DFT results

* Cs4CuAuP2 in C2/m: r2SCAN + spin-orbit coupling valence-band spin splitting 0.00 meV, valence-band spin-splitting strength αv 0.00 eV Å, spin splitting of the conduction band 0.00 meV, CB spin-splitting coefficient α 0.00 eV Å
* K2MoS4 in Pnma: r2SCAN + spin-orbit coupling valence-band spin splitting 0.00 meV, valence-band spin-splitting strength αv 0.00 eV Å, spin splitting of the conduction band 0.00 meV, CB spin-splitting coefficient α 0.00 eV Å
* Rb2KAgCl4 in Cmcm: r2SCAN + spin-orbit coupling valence-band spin splitting 0.00 meV, valence-band spin-splitting strength αv 0.00 eV Å, spin splitting of the conduction band 0.00 meV, CB spin-splitting coefficient α 0.00 eV Å
* C6H16F4N2Si in P21: r2SCAN + spin-orbit coupling valence-band spin splitting 0.00 meV, spin splitting of the conduction band 0.00 meV
* Ca3P14 in P21/c: r2SCAN + spin-orbit coupling valence-band spin splitting 0.00 meV, valence-band spin-splitting strength αv 0.00 eV Å, spin splitting of the conduction band 0.00 meV, CB spin-splitting coefficient α 0.00 eV Å
* Ca2SnGeTe4 in P2/m: r2SCAN + spin-orbit coupling valence-band spin splitting 0.00 meV, valence-band spin-splitting strength αv 0.00 eV Å, spin splitting of the conduction band 0.00 meV, CB spin-splitting coefficient α 0.00 eV Å
* BaGeF6 in R-3m: r2SCAN + spin-orbit coupling valence-band spin splitting 0.00 meV, valence-band spin-splitting strength αv 0.00 eV Å, spin splitting of the conduction band 0.00 meV, CB spin-splitting coefficient α 0.00 eV Å
* KCuTiS3 in P21/m: r2SCAN + spin-orbit coupling valence-band spin splitting 0.00 meV, valence-band spin-splitting strength αv 0.00 eV Å, spin splitting of the conduction band 0.00 meV, CB spin-splitting coefficient α 0.00 eV Å
* PbPa2O7 in R-3m: r2SCAN + spin-orbit coupling valence-band spin splitting 0.00 meV, valence-band spin-splitting strength αv 0.00 eV Å, spin splitting of the conduction band 0.00 meV, CB spin-splitting coefficient α 0.00 eV Å
* NpTaO6 in C2/m: r2SCAN + spin-orbit coupling valence-band spin splitting 0.00 meV, valence-band spin-splitting strength αv 0.00 eV Å, spin splitting of the conduction band 0.00 meV, CB spin-splitting coefficient α 0.00 eV Å
* LaBO3 in Ama2: r2SCAN + spin-orbit coupling valence-band spin splitting 0.00 meV, spin splitting of the conduction band 0.00 meV
* K2MgSnPo4 in I-42m: r2SCAN + spin-orbit coupling valence-band spin splitting 10 meV, valence-band spin-splitting strength αv 0.24 eV Å, spin splitting of the conduction band 2 meV, CB spin-splitting coefficient α 0.16 eV Å
* CaAcPH2 in Cmcm: r2SCAN + spin-orbit coupling valence-band spin splitting 0.00 meV, valence-band spin-splitting strength αv 0.00 eV Å, spin splitting of the conduction band 0.00 meV, CB spin-splitting coefficient α 0.00 eV Å
* SrYIn in Pnma: r2SCAN + spin-orbit coupling valence-band spin splitting 0.00 meV, valence-band spin-splitting strength αv 0.00 eV Å, spin splitting of the conduction band 0.00 meV, CB spin-splitting coefficient α 0.00 eV Å
* Cu3P4S3Br3 in Pnma: r2SCAN + spin-orbit coupling valence-band spin splitting 0.00 meV, valence-band spin-splitting strength αv 0.00 eV Å, spin splitting of the conduction band 0.00 meV, CB spin-splitting coefficient α 0.00 eV Å
* C26H22Br2N2O4 in P-1: r2SCAN + spin-orbit coupling valence-band spin splitting 0.00 meV, valence-band spin-splitting strength αv 0.00 eV Å, spin splitting of the conduction band 0.00 meV, CB spin-splitting coefficient α 0.00 eV Å
* (H3O)Sc(H5O2)F5·2H2O in Pc: r2SCAN + spin-orbit coupling valence-band spin splitting 0.00 meV, spin splitting of the conduction band 0.00 meV
* MgB2C2 in Cmce: r2SCAN + spin-orbit coupling valence-band spin splitting 0.00 meV, valence-band spin-splitting strength αv 0.00 eV Å, spin splitting of the conduction band 0.00 meV, CB spin-splitting coefficient α 0.00 eV Å
* Ra2BrCl3 in P-4m2: r2SCAN + spin-orbit coupling valence-band spin splitting 2 meV, valence-band spin-splitting strength αv 0.08 eV Å, spin splitting of the conduction band 0.00 meV
* TeOF2 in P21: r2SCAN + spin-orbit coupling valence-band spin splitting 6 meV, valence-band spin-splitting strength αv 0.06 eV Å, spin splitting of the conduction band 110 meV, CB spin-splitting coefficient α 0.40 eV Å
* CsLiPdF6 in P312: r2SCAN + spin-orbit coupling valence-band spin splitting 23 meV, spin splitting of the conduction band 3 meV
* Rb2PdC2 in P-3m1: r2SCAN + spin-orbit coupling valence-band spin splitting 0.00 meV, valence-band spin-splitting strength αv 0.00 eV Å, spin splitting of the conduction band 0.00 meV, CB spin-splitting coefficient α 0.00 eV Å
* RaPdCl6 in R-3m: r2SCAN + spin-orbit coupling valence-band spin splitting 0.00 meV, valence-band spin-splitting strength αv 0.00 eV Å, spin splitting of the conduction band 0.00 meV, CB spin-splitting coefficient α 0.00 eV Å
* YCuW2O8 in P-1: r2SCAN + spin-orbit coupling valence-band spin splitting 0.00 meV, valence-band spin-splitting strength αv 0.00 eV Å, spin splitting of the conduction band 0.00 meV, CB spin-splitting coefficient α 0.00 eV Å